Calculated properties

compound & functional & remark & result \\
\hline
the gas-phase dissociative electron attachment e⁻ + GaH(NH3) → Ga(NH3)⁻ (as loosely held pieces) + H & PBE0-D3(BJ)//ωB97X-D3(BJ) & not checked against measurements & thermochemical threshold at 0 K 2.56 eV \\
gas-phase reaction NiCp(allyl) → Ni(allyl) + Cp & a collision-limit estimate on PBE0-D3(BJ) & not checked against measurements & upper-bound log10 k(p→∞) at 200 °C, with k in s⁻¹ -19.9; upper-bound log10 k(p→∞) at 300 °C, with k in s⁻¹ -12.8; upper-bound log10 k(p→∞) at 400 °C, with k in s⁻¹ -7.9 \\